Simulation summary

Task: estimate the r2SCAN result for sulfur replacing oxygen (S_{O}) in beta-gallium sesquioxide (defect charge +4, O site with CN = 3, host d(O–Ga) = 1.84–1.94 Å) (remark: such values missed their lab check; metastable, as the same atoms form a lower defect).
Answer: initial-state O 1s core-level binding energy shift relative to the pristine crystal for an atom 3.1 Å from the defect center 1.87 eV, initial-state O 1s core-level binding energy shift relative to the pristine crystal for an atom 3.2 Å from the defect center 1.50 eV, initial-state O 1s core-level binding energy shift relative to the pristine crystal for an atom 3.4 Å from the defect center 1.45 eV, initial-state O 1s core-level binding energy shift relative to the pristine crystal for an atom 3.6 Å from the defect center 1.18 eV and initial-state O 1s core-level binding energy shift relative to the pristine crystal for an atom 3.9 Å from the defect center 1.80 eV

Q: What does r2SCAN give for Ca on Hf's site next to Si on Hf's site in monoclinic HfO2 (space group P21/c) (charge -2) (remark: such values missed their lab check)?
A: The initial-state O 1s core-level binding energy shift relative to the pristine crystal for an atom 4.2 Å from the defect center is -0.91 eV.